At the LAK on r2SCAN geometries level, an O atom (bonded to 2 In and 2 Ga; to 2 In and 1 Ga without the defect; 3.41 Å from the defect) at an O vacancy holding one H (charge +1; as H on metal; the missing O was bonded to 2 Ga and 1 Zn; nearest metals Ga at 1.8 Å, Ga at 2.0 Å, Zn at 2.7 Å, Zn at 2.9 Å and Zn at 3.2 Å) in amorphous InGaZnO4 (cooled at 3 K/ps) (remark: such values missed their lab check; a learned potential made the glass) shows a C_Q(¹⁷O) of -2.26 MHz.